Calculated properties

Formula	Case	Theory	Result
SiF3-NHSiH3 cluster model of silicon nitride at the third transition state of Si–N cleavage by HF2⁻(aq)	6 further explicit waters, etchant at 1 mol/L, associative path; at this point: 2 H transfers	ωB97M-V/SMD//B3LYP-D4	Si-N WBO (bond to leaving group) 0.62; IAO atomic charge at the Si centre 1.97 e; partial charge on the leaving nitrogen from intrinsic atomic orbital analysis -1.08 e
TS2 of the aqueous Si(OH)3-N(CH3)SiH3 + F⁻ reaction (Si–N cleavage, cluster model of SiCN)	3 further explicit waters, etchant at 1 mol/L, associative path; at this point: H transfer	ωB97M-V/SMD//B3LYP-D4	Si-N WBO (bond to leaving group) 0.50; IAO atomic charge at the Si centre 1.87 e; partial charge on the leaving nitrogen from intrinsic atomic orbital analysis -0.89 e
first-formed intermediate of the etch step in which aqueous H2F3⁻ breaks the Si-N linkage of the silicon nitride model compound Si(NHSiH3)2(NH2)-NHSiH3	3 further explicit waters, etchant at 1 mol/L, associative path; at this point: adduct	ωB97M-V/SMD//B3LYP-D4	Si-N WBO (bond to leaving group) 0.72; IAO atomic charge at the Si centre 1.73 e; partial charge on the leaving nitrogen from intrinsic atomic orbital analysis -1.16 e; Si-F Wiberg bond order (new bond) 0.43
TS3 for Si–N cleavage in SiF3-NHSiF3 (Si3N4 cluster model) by HF in water	3 further explicit waters, etchant at 1 mol/L, associative path; at this point: H transfer	ωB97M-V/SMD//B3LYP-D4	Si-N WBO (bond to leaving group) 0.52; IAO atomic charge at the Si centre 1.97 e; partial charge on the leaving nitrogen from intrinsic atomic orbital analysis -1.13 e